reaction ScCl3* + H* → ScCl2* + HCl* on Al/Sc-terminated Al3Sc(111) precovered with 10.3 H per nm², supercell area of 1.16 nm²
functional: harmonic transition-state theory on optB88-vdW//rev-vdW-DF2
remark: the same calculation in rev-vdW-DF2 missed its lab check on clean surfaces' barriers; the barrier may be far too high, as the path may not begin at the reactant's lowest pose; the layer rearranges into a higher form than its reference, and a lower one may exist; the saddle is mainly another motion than the bond's breaking; may be too fast, as any rise to the separated fragments isn't counted
log10 of the forward rate constant in s⁻¹ (200 °C, per site at unit coverages): -13.7
log10 of the forward rate constant in s⁻¹ (300 °C, per site at unit coverages): -8.6
log10 of the forward rate constant in s⁻¹ (400 °C, per site at unit coverages): -5.1

CH3NCH2(ads) → CH3N(ads) + CH2(ads) on CoSi2(111) with Si termination
functional: harmonic transition-state theory on optB88-vdW//rev-vdW-DF2
remark: the same calculation in rev-vdW-DF2 missed its lab check on barriers
log10 of the forward rate constant in s⁻¹ (200 °C): 3.2
log10 of the forward rate constant in s⁻¹ (300 °C): 5.0
log10 of the forward rate constant in s⁻¹ (400 °C): 6.3
log10 of the backward rate constant in s⁻¹ (300 °C, per site at unit coverages): 5.3
log10 of the reaction probability per collision from the gas (300 °C): -1.0

chlorine transfer from adsorbed SiBrCl to the Si-terminated HfSi(210) surface (b < c < a setting) to form adsorbed SiBr
functional: harmonic transition-state theory on r2SCAN+rVV10//rev-vdW-DF2
remark: the same calculation in rev-vdW-DF2 missed its lab check on barriers
log10 of the forward rate constant in s⁻¹ (200 °C): 11.0
log10 of the forward rate constant in s⁻¹ (300 °C): 11.3
log10 of the forward rate constant in s⁻¹ (400 °C): 11.5
log10 of the backward rate constant in s⁻¹ (300 °C, per site at unit coverages): 8.6

reaction Ti(N(CH3)2)* + H* → Ti* + HN(CH3)2* on Si/Ti-terminated C54-TiSi2(131) (axes a < b < c)
functional: harmonic transition-state theory on r2SCAN+rVV10//rev-vdW-DF2
remark: the same calculation in rev-vdW-DF2 missed its lab check on barriers
log10 of the forward rate constant in s⁻¹ (200 °C, per site at unit coverages): -0.6
log10 of the forward rate constant in s⁻¹ (300 °C, per site at unit coverages): 1.8
log10 of the forward rate constant in s⁻¹ (400 °C, per site at unit coverages): 3.4
log10 of the backward rate constant in s⁻¹ (300 °C, per site at unit coverages): 6.3

surface reaction cyclo[CH2CH2CH2CH2CH2CH](ads) → cyclo[CH2CH2CH2CH2CHCH](ads) + H(ads) on tetragonal WSi2(112) (Si termination)
functional: harmonic transition-state theory on optB88-vdW//rev-vdW-DF2
remark: the same calculation in rev-vdW-DF2 missed its lab check on barriers
log10 of the forward rate constant in s⁻¹ (200 °C): -4.0
log10 of the forward rate constant in s⁻¹ (300 °C): -1.0
log10 of the forward rate constant in s⁻¹ (400 °C): 1.1
log10 of the backward rate constant in s⁻¹ (300 °C, per site at unit coverages): 0.9

dissociation step *Al(CH2CHCH2)(C2H5)2 → *Al(CH2CHCH2)(C2H5) + *C2H5 on the (110) facet of RhAl terminated by both Al and Rh
functional: harmonic transition-state theory on rev-vdW-DF2
remark: this method missed its lab check on barriers
log10 of the forward rate constant in s⁻¹ (200 °C): 11.7
log10 of the forward rate constant in s⁻¹ (300 °C): 12.1
log10 of the forward rate constant in s⁻¹ (400 °C): 12.3
log10 of the reaction probability per collision from the gas (300 °C): 0.0

reaction Ti(CH3NCH2)(N(CH3)2)3* → Ti(N(CH3)2)3* + CH3NCH2* on Al-terminated γ-TiAl(110)
functional: harmonic transition-state theory on rev-vdW-DF2
remark: this method missed its lab check on barriers; a lower path, on which other bonds change too, may exist
log10 of the forward rate constant in s⁻¹ (200 °C): 7.0
log10 of the forward rate constant in s⁻¹ (300 °C): 8.2
log10 of the forward rate constant in s⁻¹ (400 °C): 9.0
log10 of the backward rate constant in s⁻¹ (300 °C, per site at unit coverages): 0.0

dissociation of SiF3CH3* into SiF2CH3* and F* on the Si-terminated (112) surface of tetragonal MoSi2 precovered with 14.5 F atoms/nm², supercell area of 1.24 nm²
functional: harmonic transition-state theory on RPBE//rev-vdW-DF2
remark: the surface itself rearranges; the layer rearranges into a lower form than its reference; an adsorbed state may be short-lived; the layer has a lower arrangement that the search missed; counts from the reactant's rearranged layer; the top may be too high, as its layer is in a higher form than the reactant's; may include a further rebuilding of the surface; the reactant is unbound in this method, so this means little
log10 of the forward rate constant in s⁻¹ (200 °C): -20.8
log10 of the forward rate constant in s⁻¹ (300 °C): -15.1
log10 of the forward rate constant in s⁻¹ (400 °C): -11.1

reaction chain-C6* → 2 CCC* on Al/Co-terminated CoAl(110), chain-C6: a chain of bare carbon atoms
functional: harmonic transition-state theory on rev-vdW-DF2
remark: this method missed its lab check on barriers
log10 of the forward rate constant in s⁻¹ (200 °C): -5.0
log10 of the forward rate constant in s⁻¹ (300 °C): -2.1
log10 of the forward rate constant in s⁻¹ (400 °C): 0.0

reaction Mo(CH2CHCH)Cp(CO)2* → MoCp(CO)2* + CH2CHCH* on Mo(110)
functional: harmonic transition-state theory on optB88-vdW//rev-vdW-DF2
remark: the same calculation in rev-vdW-DF2 missed its lab check on barriers
log10 of the forward rate constant in s⁻¹ (200 °C): 8.9
log10 of the forward rate constant in s⁻¹ (300 °C): 9.7
log10 of the forward rate constant in s⁻¹ (400 °C): 10.3
log10 of the backward rate constant in s⁻¹ (300 °C, per site at unit coverages): 4.1

reaction NH* + O* → OH* + N* on N-terminated ε-TaN(10-11)
functional: harmonic transition-state theory on optB88-vdW//rev-vdW-DF2
remark: the same calculation in rev-vdW-DF2 missed its lab check on barriers; a much lower path may exist
log10 of the forward rate constant in s⁻¹ (200 °C, per site at unit coverages): -9.1
log10 of the forward rate constant in s⁻¹ (300 °C, per site at unit coverages): -5.3
log10 of the forward rate constant in s⁻¹ (400 °C, per site at unit coverages): -2.6
log10 of the backward rate constant in s⁻¹ (300 °C, per site at unit coverages): 4.1

Ir(CH2CHCH2)(CH2CCH2)* fragmentation step giving Ir(CH2CHCH2)* + CH2CCH2* on an Ir(211) slab
functional: harmonic transition-state theory on optB88-vdW//rev-vdW-DF2
remark: the same calculation in rev-vdW-DF2 missed its lab check on barriers
log10 of the forward rate constant in s⁻¹ (200 °C): 5.5
log10 of the forward rate constant in s⁻¹ (300 °C): 6.9
log10 of the forward rate constant in s⁻¹ (400 °C): 7.8
log10 of the backward rate constant in s⁻¹ (300 °C, per site at unit coverages): 5.4

elementary step NH2N* + * → NH2* + N* on Rh(211)
functional: harmonic transition-state theory on optB88-vdW//rev-vdW-DF2
remark: the same calculation in rev-vdW-DF2 missed its lab check on barriers
log10 of the forward rate constant in s⁻¹ (200 °C): 8.3
log10 of the forward rate constant in s⁻¹ (300 °C): 9.0
log10 of the forward rate constant in s⁻¹ (400 °C): 9.4
log10 of the backward rate constant in s⁻¹ (300 °C, per site at unit coverages): -5.0

reaction Ir(EtCp)(cod)* → Ir(cyclo[CCH2CH2CHCHCH2CH2CH])(EtCp)* + H* on Si-terminated IrSi(011) (axes b < a < c), cod: 1,5-cyclooctadiene
functional: harmonic transition-state theory on optB88-vdW//rev-vdW-DF2
remark: the same calculation in rev-vdW-DF2 missed its lab check on barriers; the barrier may be too low, as DFT didn't follow the whole path; the barrier may be far too high, as the path may not begin at the reactant's lowest pose
log10 of the forward rate constant in s⁻¹ (200 °C): 9.7
log10 of the forward rate constant in s⁻¹ (300 °C): 10.3
log10 of the forward rate constant in s⁻¹ (400 °C): 10.7
log10 of the backward rate constant in s⁻¹ (300 °C, per site at unit coverages): 5.4
log10 of the reaction probability per collision from the gas (300 °C): 0.0

elementary step CH2C(CH2)CH2O* + O* → CH2C(CH)CH2O* + OH* on Ru(10-15)
functional: harmonic transition-state theory on optB88-vdW//rev-vdW-DF2
remark: the same calculation in rev-vdW-DF2 missed its lab check on barriers
log10 of the forward rate constant in s⁻¹ (200 °C, per site at unit coverages): -4.2
log10 of the forward rate constant in s⁻¹ (300 °C, per site at unit coverages): -1.2
log10 of the forward rate constant in s⁻¹ (400 °C, per site at unit coverages): 0.9
log10 of the backward rate constant in s⁻¹ (300 °C, per site at unit coverages): 1.9

reaction SiH3OC(CH3)(CHC(CH3)(O))* → SiH2OC(CH3)(CHC(CH3)(O))* + H* on Sc/Si-terminated ScSi(010) (axes c < a < b)
functional: harmonic transition-state theory on r2SCAN+rVV10//rev-vdW-DF2
remark: the same calculation in rev-vdW-DF2 missed its lab check on barriers; the program warned about an electronic state; a lower, chelated state may have been missed; it probably has a faster way to split
log10 of the forward rate constant in s⁻¹ (200 °C): 8.6
log10 of the forward rate constant in s⁻¹ (300 °C): 9.4
log10 of the forward rate constant in s⁻¹ (400 °C): 10.1